Calculated properties

According to PBEsol ΔSCF on r2SCAN+rVV10 geometries, a C atom (in C7H6O; bonded to 3 C) of reacted benzaldehyde (turned into C8H9O (with CH3 from the slab, on Si)) on α-cristobalite SiO2 (101) with a trimethylsiloxy grafting density of 2.4 nm⁻² and a surface OH density of 2.4 nm⁻² (adsorbate coverage of 0.61 per nm²) (remark: its lab check passed, but had no case like this; one of several forms of this termination; other products may be lower) has a core-level C 1s binding energy (from the vacuum level of the adsorbate-free surface, calibrated to one measured line) of 289.33 eV.
According to scalar-relativistic ωB97M-V, a free pair of neutral phosphorus and copper atoms (most stable electronic state found, E = 0 for the dissociated atoms) (remark: not checked against measurements) has an interaction energy (0.5 Å apart) of 838.5 eV, an interaction energy (0.6 Å apart) of 486.0 eV, an interaction energy (0.7 Å apart) of 275.4 eV, an interaction energy (0.8 Å apart) of 156.4 eV, an interaction energy (0.9 Å apart) of 92.12 eV and an interaction energy (1 Å apart) of 56.27 eV.